First-principles data

Formula & Symmetry & Case & Functional & Remark & Result \\
\hline
α-cristobalite SiO$_{2}$(101) with a single-silanol density of 4.9 nm⁻² & - & band of the Si-H stretch of SiH2 bonded to two O (2 modes per cell) at the reacting site after the step O-SiH3* + H2O → O-SiH2(OH)* + H2 (earlier: SiH3(NiPr2) binds at O-H and loses NiPr2 as HNiPr2), A$_{cell}$ = 1.6 nm² & r2SCAN+rVV10 & the product may have lower forms & mean length of the stretching bonds 1.475 Å; Cartesian force constant between the bond's two atoms (along the bond) 17.2 eV/Å² \\
Zn at the Cu(111)/TaN(0001) coincidence interface with N-terminated WC-type TaN & - & areal solute density 1/0.66 nm⁻², commensurate 4:3 surface cells, θ = 30°, ε(TaN) = -0.6%, -0.6% & DFT-PBEsol & not checked against measurements; an idealized interface, with no sites tried inside the TaN & segregation energy from a substitutional site in bulk Cu (negative if bound) (most stable site) -0.05 eV \\
O-vacancy defect close to the Al$_{2}$O$_{3}$-on-In$_{0.5}$Ga$_{0.5}$As(001) interface (In$_{0.5}$Ga$_{0.5}$As termination: As) & - & 1.0 Å into the amorphous Al2O3 from interface 1, the upper As-terminated (001) face of In0.5Ga0.5As against Al2O3, at a site bonded to 3 Al & DFT-HSE06 & one site in one model; shallow levels aren't counted; includes a wider rearrangement of the stack & stable charge across the gap of In0.5Ga0.5As 0.00 e \\
cyclo-CH(CH$_{2}$CH$_{3}$)CH$_{2}$CH$_{2}$CH$_{2}$CH$_{2}$ adsorbed on the Co/Si-terminated CoSi$_{2}$(110) surface & - & - & detailed balance with unit sticking on rev-vdW-DF2 & this method missed its lab check on binding energies & log10 of the desorption rate constant in s⁻¹ (200 °C) 10.2; log10 of the desorption rate constant in s⁻¹ (300 °C) 11.4; log10 of the desorption rate constant in s⁻¹ (400 °C) 12.2 \\
dissociative electron ionisation of an isolated IrF$_{3}$Cl molecule into IrF$_{3}$⁺, atomic chlorine and 2 outgoing electrons & - & - & ωB97M-V//ωB97X-D3(BJ) & not checked against measurements; includes a large, rough spin-orbit shift; a ground state's spin is unsure & thermochemical threshold energy at 0 K 13.62 eV \\
gas-phase ion-pair formation e⁻ + styrene → Ph⁻ + C2H3⁺ + e⁻ & - & - & PBE0-D3(BJ)//ωB97X-D3(BJ) & not checked against measurements & thermochemical threshold energy at 0 K 12.64 eV \\
a-InZnO (In:Zn = 1:1) & - & Zn atom (bonded to 4 O at 1.95 to 2.03 Å), melt-quench model no. 2, without defects & DFT-r2SCAN & such values missed their lab check; a learned potential made the glass & quadrupole coupling C_Q of ⁶⁷Zn 22.7 MHz; field-gradient asymmetry η 0.70 \\
β-Si$_{3}$N$_{4}$ & P6$_{3}$/m, hexagonal & H$_{\mathrm{i}}$-P$_{\mathrm{Si}}$ pair, charge 0, atom: N with 1 H at 1.01 Å and 2 Si at 1.69 Å, 1.0 Å from the defect & r2SCAN ΔSCF & such values missed their lab check & core-level N 1s binding-energy shift (relative to the same site in the perfect crystal) -0.13 eV; core-level N 1s binding-energy shift (relative to the mean over N's sites in the perfect crystal) -0.43 eV; initial-state part of the N 1s shift (relative to the same site in the perfect crystal) -0.44 eV; final-state (screening) part of the N 1s shift (relative to the same site in the perfect crystal) 0.31 eV \\
reaction Ru(C6H6)(chd)* + O* → Ru(cyclo[CCHCHCHCHCH])(chd)* + OH* on Ru(10-15) & - & chd: 1,3-cyclohexadiene & harmonic transition-state theory on RPBE//rev-vdW-DF2 & - & log10 of the forward rate constant in s⁻¹ (200 °C, per site at unit coverages) 0.3; log10 of the forward rate constant in s⁻¹ (300 °C, per site at unit coverages) 2.7; log10 of the forward rate constant in s⁻¹ (400 °C, per site at unit coverages) 4.3; log10 of the backward rate constant in s⁻¹ (300 °C, per site at unit coverages) -11.3 \\
Ir$_{3}$LaGe$_{2}$ & P6/mmm, hexagonal & DFT-r2SCAN optimised crystal structure & HSE06 + Boltzmann transport with a constant relaxation time & the same calculation in r2SCAN missed its lab check on Hall coefficients for a constant mean free path; so anisotropic that a polycrystal's value can lie far from the mean & ordinary weak-field Hall coefficient at 295 K (negative if electron-like) (field along a) 1.00 ×10⁻¹⁰ m³/C; ordinary weak-field Hall coefficient at 295 K (negative if electron-like) (field along c) -10.5 ×10⁻¹⁰ m³/C; ordinary weak-field Hall coefficient at 295 K (negative if electron-like) (averaged over directions) -2.84 ×10⁻¹⁰ m³/C \\
MoF$_{6}$(a) + Si(a) → MoF$_{5}$(a) + SiF(a) on Mo$_{5}$Si$_{3}$(110) (Si-terminated) & - & - & r2SCAN+rVV10//rev-vdW-DF2 & this method puts whole depositions too far uphill & reaction energy (each species adsorbed separately) -1.67 eV \\
a Si dangling bond (backed by two O and one Si) near the interface of SiO2 on Si(001) (model 2) & - & 0.9 Å into the amorphous SiO2 from interface 1, total charge +1, reaction: Si-H + H in a bond of the channel → bare Si + H2 & HISS & one path at one site in one model; the bonds that change differ from those named; the same calculation in HSE06 missed its lab check & energy of the initial state relative to the neutral dangling bond alone, H2 in the gas and a hole at the valence edge of Si -0.99 eV; energy of the transition state relative to the neutral dangling bond alone, H2 in the gas and a hole at the valence edge of Si 0.61 eV \\
amorphous In2O3 & - & O atom (bonded to 4 In; 2.81 Å from the defect) at interstitial H (charge +1; as a hydroxyl; nearest metals In at 2.4 Å, In at 2.4 Å, In at 2.8 Å, In at 2.9 Å and In at 3.3 Å) & DFT-r2SCAN & not checked against measurements; a learned potential made the glass; without the cell's charged background, about 0.2 eV higher per unit of positive charge; with the core hole its sign may differ & initial-state O 1s binding-energy shift (relative to its element's mean in the defect-free film) 0.34 eV; initial-state O 1s binding-energy shift (relative to the same atom without the defect) 0.03 eV \\
bcc Mo(111) under a thin melt-quenched TiN layer & - & layer of 44 atoms per nm², mean of 2 samples, 155 Å² surface cell & DFT-r2SCAN & a learned potential made the layer & mean Mo-N bond length between added atoms and the substrate 2.14 Å; mean Mo-Ti bond length between added atoms and the substrate 3.00 Å \\
the reaction Al(CH3CH(CH2)CH3)3I* → Al(CH3CH(CH2)CH3)2I* + CH3CH(CH2)CH3* on Al-terminated θ-CuAl2(001) & - & - & r2SCAN+rVV10//rev-vdW-DF2 & the same calculation in rev-vdW-DF2 missed its lab check; only an estimate, as no saddle converged & activation barrier from the adsorbed reactant 0.40 eV \\
amorphous Si2N2O with 1.7 NH2, 3.4 OH and 3.4 NH per nm² & - & reaction N-H* + PH2(tBu) → N-PH(tBu)* + H2 (PH2(tBu) = (tert-butyl)phosphine), 1.18 nm² cell & optB88-vdW//r2SCAN+rVV10 & not checked against measurements; its edge-sharing tetrahedra may be unusually reactive; one patch of a glass that a learned potential made; the slab has a lower form & reaction energy (from the separated reactants to the separated products) -0.21 eV \\
amorphous InGaZnO4 of low density (5.53 g/cm³) & - & O atom (of a hydroxyl; neighbours Zn at 1.96 Å (which has 5 O), In at 2.12 Å (4 O); H at 0.967 Å; 0.97 Å from the defect) at interstitial H (charge -1; as a hydroxyl; nearest metals Zn at 2.4 Å, Ga at 2.5 Å, In at 2.5 Å, In at 2.8 Å and Ga at 3.2 Å) & DFT-r2SCAN & such values missed their lab check; a learned potential made the glass; metals trap two of the electrons, and in HSE06 such forms are almost never as stable as charge +1; includes a lasting rearrangement of the glass & quadrupole coupling C_Q of ¹⁷O -6.27 MHz; field-gradient asymmetry η 0.71 \\
Cu$_{2}$O(100) representing native copper oxide (bridging OH density 5.6 nm⁻²) versus methyl-functionalized a-SiO$_{2}$ representing SiOCH (Si-CH$_{3}$ density 2.8 nm⁻², OH density 1.4 nm⁻²) & - & initial uptake of bis(ethylcyclopentadienyl)ruthenium after the inhibitor acetylacetone (enol) (100 Pa; a layer with a one-molecule gap in each cell wherever it stays), at 10 Pa precursor & transition-state theory on r2SCAN+rVV10 (no better than guessing on published processes) & this method missed its lab check on sticking probabilities; first steps on ideal surfaces, not a film's selectivity; one patch of a glass that a learned potential made; the slab may have a lower form; this approach missed its lab check on selectivity; uptake on SiOCH may be too high; uptake on oxidised Cu may be too low & log10 of the uptake rate on oxidised Cu over that on SiOCH (250 °C) 7.9; log10 of the uptake rate on oxidised Cu over that on SiOCH (350 °C) 5.8 \\
the reaction CH2C* → CHC* + H* on Al/Sc-terminated Al3Sc(111) & - & - & optB88-vdW//rev-vdW-DF2 & the same calculation in rev-vdW-DF2 missed its lab check & activation barrier from the adsorbed reactant 1.06 eV \\
the gas-phase reaction Zn(C2H5)(acac) → ZnH(acac) + C2H4 & - & acac: acetylacetonate & PBE0-D3(BJ) & the same calculation in ωB97M-V missed its lab check & reaction enthalpy at 298 K 110.9 kJ/mol; reaction entropy at 298 K and 1 bar 143 J/(mol K) \\
SnH$_{3}$(SH) → SnH$_{2}$(SH) + H (gas phase) & - & - & PBE0-D3(BJ)//ωB97X-D3(BJ) & not checked against measurements & bond dissociation energy at 0 K 2.97 eV \\
gaseous InOI⁺ & - & doublet, rearranged, cation of: iodooxoindium & ωB97X-D3(BJ) & - & harmonic wavenumber (mode 1 of 3 in ascending order) 28 cm-1; harmonic wavenumber (mode 2 of 3 in ascending order) 124 cm-1; harmonic wavenumber (mode 3 of 3 in ascending order) 821 cm-1 \\
amorphous indium gallium zinc oxide with an atomic ratio of In:Ga:Zn = 1:4:1 & - & In atom (neighbours O at 2.06, 2.07, 2.13, 2.18 and 2.21 Å; nearest metal Ga at 3.08 Å; 4.65 Å from the defect) at an O vacancy (charge +1; the missing O was bonded to 1 In and 3 Ga; nearest metals Ga at 1.8 Å, Ga at 2.1 Å, Ga at 2.5 Å, In at 2.5 Å and Ga at 3.2 Å) & HSE06 on r2SCAN geometries & a learned potential made the glass; this form is never the stable one in HSE06 & net s spin on the atom (in its PAW sphere) 0.003 electrons; net p spin on the atom (in its PAW sphere) 0.000 electrons; net d spin on the atom (in its PAW sphere) 0.001 electrons \\
gas-phase dissociation TiCpMe → TiCp + CH3 & - & - & B2GP-PLYP-D3(BJ)//ωB97X-D3(BJ) & not checked against measurements; a ground state's spin is unsure & bond dissociation energy at 0 K 2.95 eV \\